Calculated properties

| formula | symmetry | experiment | functional | result |
|---|---|---|---|---|
| tetragonal HfLi2MgO4 | I-4m2 | - | r²SCAN | density ρ 5.95 g cm⁻³; energy relative to competing phases 13 meV atom⁻¹; cohesive energy (E_coh) 5.81 eV/atom |
| monoclinic B3Ca4GdO10 | Cm | density = 3.736 g/cm³ (single crystal, calculated from X-ray cell) | GGA-PBE | density ρ 3.67 g cm⁻³; energy relative to competing phases -8 meV atom⁻¹; cohesive energy (E_coh) 6.39 eV/atom |
| monoclinic GaAlO3 | C2/m | - | r²SCAN | density ρ 4.89 g cm⁻³; cohesive energy (E_coh) 5.69 eV/atom |
| orthorhombic Cs2O3Zr | Cmcm | density = 5.2 g/cm³ (orthorhombic, theoretical (X-ray) density) | GGA-PBE | density ρ 5.01 g cm⁻³; energy relative to competing phases -71 meV atom⁻¹; cohesive energy (E_coh) 5.26 eV/atom |
| triclinic Cl6IP | P1 | Cl6IP (tetragonal, P-421m): density = 2.53 g/cm³ (single crystal, X-ray density from lattice constants, X-ray diffraction) | r2SCAN+D4 | density ρ 2.38 g cm⁻³; energy relative to competing phases 79 meV atom⁻¹ |
| monoclinic Be2F7Ga | P2_1 | - | GGA-PBE | density ρ 2.77 g cm⁻³; energy relative to competing phases 11 meV atom⁻¹; cohesive energy (E_coh) 4.80 eV/atom |
| rhombohedral LiS2Sc | R-3m | - | r²SCAN | density ρ 2.69 g cm⁻³; energy relative to competing phases -84 meV atom⁻¹; cohesive energy (E_coh) 4.90 eV/atom |
| orthorhombic Be2LiN2Na | C222_1 | - | r2SCAN+rVV10 | density ρ 2.01 g cm⁻³; energy relative to competing phases 44 meV atom⁻¹; cohesive energy (E_coh) 4.21 eV/atom |
| cubic InNaS2 | Fd-3m | - | GGA-PBE | density ρ 3.93 g cm⁻³; energy relative to competing phases 14 meV atom⁻¹; cohesive energy (E_coh) 3.25 eV/atom |
| β-CuN3 | - | CuN3 (I41/a): density = 3.34 g/cm³ (X-ray) | r2SCAN+rVV10 | density ρ 3.64 g cm⁻³; energy relative to competing phases 570 meV atom⁻¹; cohesive energy (E_coh) 4.09 eV/atom |
| cubic NiSSn | P2_13 | - | GGA-PBE | density ρ 6.69 g cm⁻³; energy relative to competing phases 9 meV atom⁻¹; cohesive energy (E_coh) 4.05 eV/atom; DOS(EF) 0.22 per eV per atom |
| tetragonal La2MnO4 | I4/mmm | - | r²SCAN | density ρ 6.70 g cm⁻³; energy relative to competing phases 98 meV atom⁻¹; cohesive energy (E_coh) 6.30 eV/atom; DOS(EF) 0.12 per eV per atom |